DFT results

1. the gas-phase dissociative ionization e⁻ + GaCl3(NH3) → GaCl3 + NH3⁺ + 2 e⁻: PBE0-D3(BJ)//ωB97X-D3(BJ) (remark: not checked against measurements) thermochemical threshold energy at 0 K 11.32 eV
2. the gas-phase dissociative electron attachment e⁻ + ZnH(OEt) → Zn(OEt)⁻ + H: PBE0-D3(BJ)//ωB97X-D3(BJ) (remark: not checked against measurements) thermochemical threshold energy at 0 K 1.68 eV
3. gas-phase dissociative ionization e⁻ + ZnH(hmds) → Zn(hmds)⁺ + H + 2 e⁻, hmds: bis(trimethylsilyl)amido: B2GP-PLYP-D3(BJ)//ωB97X-D3(BJ) (remark: not checked against measurements) thermochemical threshold energy at 0 K 10.74 eV
4. gas-phase electron-impact dissociative ionization e + ZrCl(NH2)2 → ZrCl(NH2)⁺ + NH2 + 2e: PBE0-D3(BJ)//ωB97X-D3(BJ) (remark: not checked against measurements) thermochemical threshold energy at 0 K 11.00 eV
5. gas-phase dissociative ionization e⁻ + SiH2(OMe) → SiH(OMe) + H⁺ + 2 e⁻: ωB97M-V//ωB97X-D3(BJ) (remark: not checked against measurements) thermochemical threshold energy at 0 K 15.62 eV
6. reaction MoO2(NH2)(g) + e⁻ → MoO2(g) + NH2⁺(g) + 2e⁻: ωB97M-V//ωB97X-D3(BJ) (remark: not checked against measurements) thermochemical threshold energy at 0 K 15.30 eV
7. GeH(AsH3)⁺ formation from gas-phase GeH2(AsH3) (e⁻ + GeH2(AsH3) → GeH(AsH3)⁺ + H + 2e⁻): B2GP-PLYP-D3(BJ)//ωB97X-D3(BJ) (remark: not checked against measurements) thermochemical threshold energy at 0 K 9.54 eV
8. the gas-phase dissociative electron attachment e⁻ + Sb(vinyl)Cl2 → Sb(vinyl)Cl⁻ + Cl: CCSD(T)//ωB97X-D3(BJ) (remark: not checked against measurements) thermochemical threshold energy at 0 K 1.71 eV
9. the gas-phase dissociative ionization e⁻ + GeFCl → GeF⁺ + Cl + 2 e⁻: ωB97M-V//ωB97X-D3(BJ) (remark: not checked against measurements) thermochemical threshold energy at 0 K 11.65 eV
10. loss of Cl⁻ from MoFCl5 on gas-phase electron attachment to leave neutral MoFCl4: ωB97M-V//ωB97X-D3(BJ) (remark: not checked against measurements; far from the other functionals) thermochemical threshold energy at 0 K -2.60 eV
11. gas-phase ion-pair formation e⁻ + CuCp(CO) → CuCp⁻ + CO⁺ + e⁻: PBE0-D3(BJ)//ωB97X-D3(BJ) (remark: not checked against measurements; a structure keeps a stray imaginary mode) thermochemical threshold energy at 0 K 15.19 eV
12. gas-phase dissociative electron attachment e⁻ + GaMe(OMe)2 → Ga(OMe)2⁻ + CH3: PBE0-D3(BJ)//ωB97X-D3(BJ) (remark: not checked against measurements) thermochemical threshold energy at 0 K 1.02 eV